TiPd3SiGe in P-6m2 by r²SCAN -> density 8.717 g/cm³, mean distance to the nearest neighbour 2.575 Å, lattice constant a 4.356 Å, lattice constant c 5.422 Å, mean distance from the Pd site to its first shell of neighbours 2.809 Å
Ge₆Si₅C₃ in Cm, [001] axis strained uniaxially by +2% by GFN1-xTB (tight binding) -> computed band gap 0.00 eV
AlMo₅W₃ in Imm2 by PET-OMat-S (machine-learned potential) (remark: without LO-TO splitting) -> highest zone-center phonon frequency 309 cm-1
ordered Ge₀.₉Si₀.₁ in I-4 by AM05 -> formation energy 0.01 eV/atom
Y₃ScO₆ in R3 by HSE -> computed smallest direct gap 6.317 eV
ordered Ba₀.₅Sr₀.₅AgAuSnSe₄ in P2, biaxial ε∥ = -1%, (001) plane by PET-MAD-S 1.6 (machine-learned potential) -> energy relative to the unstrained cell 0.811 meV/atom, mean in-plane stress, positive in tension -0.449 GPa
Fe₃Si₂ in R-3m, biaxial ε∥ = -2.25%, (0001) plane by HSE -> density of states within about 0.2 eV of the Fermi level 0.227 states/eV per atom, spin polarisation near the Fermi level 0.74 %, largest spin moment on one atom 2.440 μB
BaLiBi in P63/mmc, +3.6% shear strain between [0001] and [1-100] by QSGW -> computed smallest direct gap 1.167 eV
ZrAl₂N in Cmmm by PET-OMAD-S (machine-learned potential) -> lowest optical phonon at the zone centre (negative if imaginary) 168.8 cm⁻¹
PdAg₂Cu₃Sn₆ in P3m1, [0001] axis strained uniaxially by +2% by HSE -> computed band gap 0.00 eV
Ti₄TaC₅ in I4/m by WC -> density of states within about 0.2 eV of the Fermi level 0.226 states/eV per atom
LiAgScAlSe₄ in Ama2 by PET-MAD-S 1.6 (machine-learned potential) -> transverse speed of sound in a polycrystal 1.683 km/s, elastic Debye temperature 191.4 K